Calculated properties

With binary-encounter-Bethe (BEB) theory on G0W0 levels//ωB97X-D3(BJ), we obtain for gaseous CoCp(NMe3) (name: (cyclopentadienyl)(trimethylamine)cobalt) (remark: not checked against measurements) a 8 eV total electron ionisation (EI) cross-section of 0.779 Å², a 10 eV total electron ionisation (EI) cross-section of 2.06 Å², a 12 eV total electron ionisation (EI) cross-section of 3.32 Å², a 15 eV total electron ionisation (EI) cross-section of 6.21 Å², a 20 eV total electron ionisation (EI) cross-section of 12.0 Å² and a 30 eV total electron ionisation (EI) cross-section of 20.7 Å².
With binary-encounter-Bethe (BEB) theory on G0W0 levels//ωB97X-D3(BJ), we obtain for gaseous Rh(Me-amd) (name: (N,N'-dimethylacetamidinato)rhodium) (remark: not checked against measurements; a ground state's spin is unsure) a 8 eV total electron ionisation (EI) cross-section of 0.882 Å², a 10 eV total electron ionisation (EI) cross-section of 2.61 Å², a 12 eV total electron ionisation (EI) cross-section of 4.43 Å², a 15 eV total electron ionisation (EI) cross-section of 7.34 Å², a 20 eV total electron ionisation (EI) cross-section of 12.6 Å² and a 30 eV total electron ionisation (EI) cross-section of 19.6 Å².